PBEsol on rescaled r²SCAN geometries gives an unsupported (110) film with a thickness of 1.17 nm, made of Nb (Im-3m, #229) (thickness: 5 atomic layers, top-side adsorbate: ordered H at 6.4 atoms/nm², temperature: 300 K, transport direction: [1-1-1]) (remark: not checked against measurements) a ballistic conductance normalised to width of 17.9 G₀/nm, a ballistic conductance normalised to cross-sectional area of 1.19 ×10¹⁵ S/m², a per-area ballistic conductance ratio (G/A)/(G/A)_bulk of 0.623, an electrical conductivity normalized to the bulk value for the same constant relaxation time of 0.447 and a ballistic conductance relative to the clean film along the same crystal direction of 0.862.
PBEsol on rescaled r²SCAN geometries predicts that a free-standing 0.83 nm thick (101) film of IrSi (Pnma) (12 atomic layers, both faces Ir-terminated and cut 0.21 Å above the next Si layer, 300 K, current along [10-1]) (remark: not checked against measurements; functionals differ widely on its moments) has a ballistic conductance normalised to width of 3.76 G₀/nm, a ballistic conductance normalised to cross-sectional area of 0.352 ×10¹⁵ S/m², a per-area ballistic conductance ratio (G/A)/(G/A)_bulk of 1.30 and an electrical conductivity normalized to the bulk value for the same constant relaxation time of 1.51.
r2SCAN meta-GGA predicts that an unsupported (010) film with a thickness of 1.58 nm, made of titanium silicide (TiSi2) (Cmcm, #63) (11 atomic layers thick, terminated on each side by Si 1.99 Å above the next Ti plane before relaxation, current in the [100] direction at 300 K) (remark: not checked against measurements) has a ballistic conductance per unit width for a Fermi level shift of -0.2 eV of 12.8 G₀/nm, a ballistic conductance per unit width for a Fermi level shift of -0.1 eV of 11.6 G₀/nm, a ballistic conductance per unit width for a Fermi level shift of +0.1 eV of 9.79 G₀/nm and a ballistic conductance per unit width for a Fermi level shift of +0.2 eV of 9.64 G₀/nm.
r2SCAN meta-GGA gives an unsupported (111) film with a thickness of 3.08 nm, made of Rh (Fm-3m, #225) (thickness: 14 atomic layers, top-side adsorbate: ordered H at 8 atoms/nm², temperature: 300 K, transport direction: [10-1]) (remark: not checked against measurements; magnetic here, unlike the bulk, perhaps spuriously; functionals differ widely on its moments) a ballistic conductance normalised to width of 66.1 G₀/nm, a ballistic conductance normalised to cross-sectional area of 1.66 ×10¹⁵ S/m², a per-area ballistic conductance ratio (G/A)/(G/A)_bulk of 0.720, an electrical conductivity normalized to the bulk value for the same constant relaxation time of 0.533, a majority-spin ballistic conductance fraction G_maj/(G_maj + G_min) of 50 % and a ballistic conductance relative to the clean film along the same crystal direction of 0.910.
r2SCAN meta-GGA predicts that a free-standing 1.81 nm thick (112) film of NbAs (I41md) (16 atomic layers, unlike faces with the top one Nb-terminated, 300 K, current along [11-1]) (remark: not checked against measurements; magnetic here, unlike the bulk, perhaps spuriously; functionals differ widely on its moments; another spin state competes; the density wasn't fully converged) has a ballistic conductance normalised to width of 3.35 G₀/nm, a ballistic conductance normalised to cross-sectional area of 0.143 ×10¹⁵ S/m², a per-area ballistic conductance ratio (G/A)/(G/A)_bulk of 4.82, an electrical conductivity normalized to the bulk value for the same constant relaxation time of 2.80 and a majority-spin ballistic conductance fraction G_maj/(G_maj + G_min) of 58 %.
RPBE on rescaled PBEsol geometries predicts that an unsupported (0001) film with a thickness of 0.79 nm, made of Co (P63/mmc, #194) (thickness: 4 atomic layers, top-side adsorbate: ordered H at 9.6 atoms/nm², temperature: 300 K, transport direction: [1-100]) (remark: not checked against measurements) has a ballistic conductance per unit width for a Fermi level shift of -0.2 eV of 10.4 G₀/nm, a ballistic conductance per unit width for a Fermi level shift of -0.1 eV of 10.4 G₀/nm, a ballistic conductance per unit width for a Fermi level shift of +0.1 eV of 12.1 G₀/nm and a ballistic conductance per unit width for a Fermi level shift of +0.2 eV of 13.1 G₀/nm.
RPBE on rescaled r²SCAN geometries gives an unsupported (100) film with a thickness of 0.8 nm, made of CuAl2 intermetallic (I4/mcm, #140) (ordered oxygen adsorption at 3.5 atoms/nm² on the upper face of a slab of 8 atomic planes, each side ending in Al initially 1.09 Å from the Al plane beneath, conduction along [001] at 300 K) (remark: not checked against measurements; partly reconstructed from the ideal cut) a ballistic conductance per unit width for a Fermi level shift of -0.2 eV of 5.71 G₀/nm, a ballistic conductance per unit width for a Fermi level shift of -0.1 eV of 4.78 G₀/nm, a ballistic conductance per unit width for a Fermi level shift of +0.1 eV of 5.09 G₀/nm and a ballistic conductance per unit width for a Fermi level shift of +0.2 eV of 4.85 G₀/nm.
PBEsol on rescaled r²SCAN geometries predicts that a free-standing 1.86 nm thick (110) film of CoSi (P213) (36 atomic layers, both faces Si-terminated and cut 0.58 Å above the next Co/Si layer, 300 K, current along [001]) (remark: not checked against measurements; functionals differ widely on its moments) has a ballistic conductance per unit width for a Fermi level shift of -0.2 eV of 5.98 G₀/nm, a ballistic conductance per unit width for a Fermi level shift of -0.1 eV of 5.04 G₀/nm, a ballistic conductance per unit width for a Fermi level shift of +0.1 eV of 4.90 G₀/nm and a ballistic conductance per unit width for a Fermi level shift of +0.2 eV of 4.03 G₀/nm.
PBEsol + non-self-consistent spin-orbit coupling on rescaled r²SCAN geometries predicts that an unsupported (0001) film with a thickness of 1.28 nm, made of tungsten carbide (WC) (P-6m2, #187) (thickness 9 atomic layers, two W-terminated surfaces, plus an ordered top-side F adlayer, areal density 6.8 at./nm², T = 300 K, I ∥ [11-20]) (remark: not checked against measurements) has a ballistic conductance per unit width for a Fermi level shift of -0.2 eV of 6.04 G₀/nm, a ballistic conductance per unit width for a Fermi level shift of -0.1 eV of 6.24 G₀/nm, a ballistic conductance per unit width for a Fermi level shift of +0.1 eV of 6.21 G₀/nm and a ballistic conductance per unit width for a Fermi level shift of +0.2 eV of 6.24 G₀/nm.
PBEsol on rescaled r²SCAN geometries predicts that an unsupported (111) film with a thickness of 1.04 nm, made of AuAl2 intermetallic (Fm-3m, #225) (9 atomic layers thick, terminated on each side by Al 0.87 Å above the next Au plane before relaxation, current in the [10-1] direction at 300 K) (remark: not checked against measurements) has a ballistic conductance per unit width for a Fermi level shift of -0.2 eV of 9.81 G₀/nm, a ballistic conductance per unit width for a Fermi level shift of -0.1 eV of 8.97 G₀/nm, a ballistic conductance per unit width for a Fermi level shift of +0.1 eV of 9.21 G₀/nm and a ballistic conductance per unit width for a Fermi level shift of +0.2 eV of 7.74 G₀/nm.
r2SCAN meta-GGA predicts that a free-standing 0.72 nm thick (110) film of ScAl (Pm-3m) (3 atomic layers, 300 K, current along [1-10]) (remark: not checked against measurements) has a ballistic conductance normalised to width of 5.76 G₀/nm, a ballistic conductance normalised to cross-sectional area of 0.624 ×10¹⁵ S/m², a per-area ballistic conductance ratio (G/A)/(G/A)_bulk of 1.61 and an electrical conductivity normalized to the bulk value for the same constant relaxation time of 1.11.
RPBE on rescaled r²SCAN geometries predicts that an unsupported (111) film with a thickness of 0.64 nm, made of tantalum carbide (TaC) (Fm-3m, #225) (5 atomic layers, Ta-terminated on both sides, T = 300 K, transport along [10-1]) (remark: not checked against measurements) has a ballistic conductance per unit width for a Fermi level shift of -0.2 eV of 8.97 G₀/nm, a ballistic conductance per unit width for a Fermi level shift of -0.1 eV of 8.96 G₀/nm, a ballistic conductance per unit width for a Fermi level shift of +0.1 eV of 6.00 G₀/nm and a ballistic conductance per unit width for a Fermi level shift of +0.2 eV of 5.79 G₀/nm.
PBEsol on rescaled r²SCAN geometries predicts that a free-standing 0.69 nm thick (111) film of Al (Fm-3m) (3 atomic layers, 300 K, current along [10-1]) (remark: not checked against measurements) has a ballistic conductance per unit width for a Fermi level shift of -0.1 eV of 11.3 G₀/nm.
PBEsol on rescaled r²SCAN geometries gives an unsupported (110) film with a thickness of 2.92 nm, made of PtAl2 intermetallic (Fm-3m, #225) (number of atomic layers: 14, T: 300 K, transport axis: [001]) (remark: not checked against measurements) a ballistic conductance per unit width for a Fermi level shift of -0.2 eV of 27.8 G₀/nm, a ballistic conductance per unit width for a Fermi level shift of -0.1 eV of 28.0 G₀/nm, a ballistic conductance per unit width for a Fermi level shift of +0.1 eV of 25.4 G₀/nm and a ballistic conductance per unit width for a Fermi level shift of +0.2 eV of 27.3 G₀/nm.
PBEsol + non-self-consistent spin-orbit coupling on rescaled r²SCAN geometries gives an unsupported (10-11) film with a thickness of 0.42 nm, made of Re (P63/mmc, #194) (4 atomic layers, both surfaces Re-terminated and cleaved 0.35 Å above the next layer, T = 300 K, transport along [1-210]) (remark: not checked against measurements; very sensitive to the Fermi level) a ballistic conductance normalised to width of 6.22 G₀/nm, a ballistic conductance normalised to cross-sectional area of 1.15 ×10¹⁵ S/m², a per-area ballistic conductance ratio (G/A)/(G/A)_bulk of 1.18 and an electrical conductivity normalized to the bulk value for the same constant relaxation time of 0.836.
PBEsol + non-self-consistent spin-orbit coupling on rescaled r²SCAN geometries predicts that an unsupported (111) film with a thickness of 0.78 nm, made of OsAl intermetallic (Pm-3m, #221) (9 atomic layers, Al-terminated on both sides, T = 300 K, transport along [1-21]) (remark: not checked against measurements) has a ballistic conductance normalised to width of 7.47 G₀/nm, a ballistic conductance normalised to cross-sectional area of 0.744 ×10¹⁵ S/m², a per-area ballistic conductance ratio (G/A)/(G/A)_bulk of 0.596 and an electrical conductivity normalized to the bulk value for the same constant relaxation time of 0.293.
PBEsol on rescaled r²SCAN geometries gives a free-standing 1.12 nm thick (110) film of HfN (Fm-3m) (7 atomic layers, 300 K, current along [001]) (remark: not checked against measurements) a ballistic conductance per unit width for a Fermi level shift of -0.2 eV of 10.6 G₀/nm, a ballistic conductance per unit width for a Fermi level shift of -0.1 eV of 11.3 G₀/nm, a ballistic conductance per unit width for a Fermi level shift of +0.1 eV of 11.9 G₀/nm and a ballistic conductance per unit width for a Fermi level shift of +0.2 eV of 12.2 G₀/nm.
RPBE on rescaled r²SCAN geometries gives an unsupported (001) film with a thickness of 1.99 nm, made of Al3Hf intermetallic (I4/mmm, #139) (tI8 D0₂₂ lattice, 9 layers thick, both surfaces Al-terminated, at 300 K, conduction along [010]) (remark: not checked against measurements) a ballistic conductance per unit width for a Fermi level shift of -0.2 eV of 10.3 G₀/nm, a ballistic conductance per unit width for a Fermi level shift of -0.1 eV of 10.6 G₀/nm, a ballistic conductance per unit width for a Fermi level shift of +0.1 eV of 10.7 G₀/nm and a ballistic conductance per unit width for a Fermi level shift of +0.2 eV of 11.2 G₀/nm.
r2SCAN meta-GGA gives an unsupported (001) film with a thickness of 0.57 nm, made of tantalum phosphide (TaP) (I41md, #109) (4 atomic layers thick, inequivalent surfaces, Ta-terminated top covered by an ordered fluorine overlayer at 9 atoms nm⁻², T = 300 K, current ∥ the less conductive in-plane ⟨100⟩ axis) (remark: not checked against measurements) a ballistic conductance normalised to width of 2.35 G₀/nm, a ballistic conductance normalised to cross-sectional area of 0.320 ×10¹⁵ S/m², a per-area ballistic conductance ratio (G/A)/(G/A)_bulk of 6.27 and an electrical conductivity normalized to the bulk value for the same constant relaxation time of 3.28.
PBEsol + non-self-consistent spin-orbit coupling on rescaled r²SCAN geometries predicts that an unsupported (110) film with a thickness of 4.94 nm, made of W (Im-3m, #229) (number of atomic layers: 22, T: 300 K, transport axis: [001]) (remark: not checked against measurements) has a ballistic conductance normalised to width of 59.2 G₀/nm, a ballistic conductance normalised to cross-sectional area of 0.934 ×10¹⁵ S/m², a per-area ballistic conductance ratio (G/A)/(G/A)_bulk of 1.05 and an electrical conductivity normalized to the bulk value for the same constant relaxation time of 0.954.
PBEsol + non-self-consistent spin-orbit coupling on rescaled r²SCAN geometries predicts that an unsupported (0001) film with a thickness of 3.02 nm, made of molybdenum phosphide (MoP) (P-6m2, #187) (thickness 19 atomic layers, two Mo-terminated surfaces, plus an ordered top-side H adlayer, areal density 5.5 at./nm², T = 300 K, I ∥ [1-100]) (remark: not checked against measurements) has a ballistic conductance per unit width for a Fermi level shift of -0.2 eV of 22.5 G₀/nm, a ballistic conductance per unit width for a Fermi level shift of -0.1 eV of 22.5 G₀/nm, a ballistic conductance per unit width for a Fermi level shift of +0.1 eV of 21.7 G₀/nm and a ballistic conductance per unit width for a Fermi level shift of +0.2 eV of 20.8 G₀/nm.
r2SCAN meta-GGA gives an unsupported (111) film with a thickness of 3.1 nm, made of Cu (Fm-3m, #225) (thickness: 15 atomic layers, top-side adsorbate: ordered O at 9 atoms/nm², temperature: 300 K, transport direction: [10-1]) (remark: not checked against measurements; magnetic here, unlike the bulk, perhaps spuriously; functionals differ widely on its moments) a ballistic conductance per unit width for a Fermi level shift of -0.2 eV of 33.2 G₀/nm, a ballistic conductance per unit width for a Fermi level shift of -0.1 eV of 33.1 G₀/nm, a ballistic conductance per unit width for a Fermi level shift of +0.1 eV of 33.4 G₀/nm and a ballistic conductance per unit width for a Fermi level shift of +0.2 eV of 32.2 G₀/nm.
r2SCAN meta-GGA gives a free-standing 1.18 nm thick (001) film of W2N (I41/amd) (18 atomic layers, both faces W-terminated and cut 0.14 Å above the next N layer, 300 K, current along the less conductive in-plane <100> axis) (remark: not checked against measurements) a ballistic conductance normalised to width of 8.74 G₀/nm, a ballistic conductance normalised to cross-sectional area of 0.574 ×10¹⁵ S/m², a per-area ballistic conductance ratio (G/A)/(G/A)_bulk of 0.653 and an electrical conductivity normalized to the bulk value for the same constant relaxation time of 0.470.
RPBE on rescaled r²SCAN geometries gives an unsupported (010) film with a thickness of 1.16 nm, made of Cu3Al intermetallic (Pmmn, #59) (9-layer slab with symmetric mixed Al/Cu termination, a shorter than b, T = 300 K, transport along [001]) (remark: not checked against measurements) a ballistic conductance per unit width for a Fermi level shift of -0.2 eV of 13.8 G₀/nm, a ballistic conductance per unit width for a Fermi level shift of -0.1 eV of 13.8 G₀/nm, a ballistic conductance per unit width for a Fermi level shift of +0.1 eV of 10.8 G₀/nm and a ballistic conductance per unit width for a Fermi level shift of +0.2 eV of 11.9 G₀/nm.